cubic SiC (3C, F-43m) with 3.7% of the silicon atoms replaced by boron (1.8×10²¹ cm⁻³) (periodic neutral impurities, r2SCAN lattice of the undoped host, spin-orbit coupling neglected) was studied in LAK on r2SCAN geometries (remark: not checked against measurements), where its band velocity relative to the undoped band's (corrected for the array's band folding, at the Fermi surface) equals 1, its spectral weight kept by the unfolded band (at the Fermi surface) equals 95 %, its share of the band on B (at the Fermi surface) equals 2.1 % and its share of the band on the replaced atom before doping (at the Fermi surface) equals 1.0 %.
TiCl$_{4}$ on a hydroxylated hexagonal La$_{2}$O$_{3}$(0001) slab with 10.0 surface OH per nm² (associative (non-dissociative) adsorption at 0.83 nm⁻²) was studied in r2SCAN+rVV10 (remark: not checked against measurements; one of several forms of this termination; the surface is metastable, as it has a lower form; a bond of the surface opens), where its adsorption energy (negative if bound) equals -3.57 eV.
adsorbed Ru(c-C(CHCH$_{3}$)CHCHCHCHCH)(CH$_{2}$CHCHCH$_{2}$) on Ru(0001) was studied in RPBE//rev-vdW-DF2 (remark: the same calculation in rev-vdW-DF2 missed its lab check), where its formation energy (against Ru(s), CH4(g) and H2(g)) equals 14.03 eV.
Tetrakis(dimethylamido)hafnium adsorbed on a full inhibitor layer of butylphosphonic acid (bound by BuPO3H2 + OH* → PC4H10O3* + H2O; 4.7 per nm²), less one molecule per cell, on amorphous Ta$_{2}$O$_{5}$ with 4.7 OH/nm² (supercell area of 1.27 nm²) was studied in optB88-vdW//r2SCAN+rVV10 (remark: not checked against measurements; one patch of a glass that a learned potential made; the reference layer relaxed to a lower form; the slab has a lower form), where its molecular adsorption energy (negative if bound) equals -1.20 eV.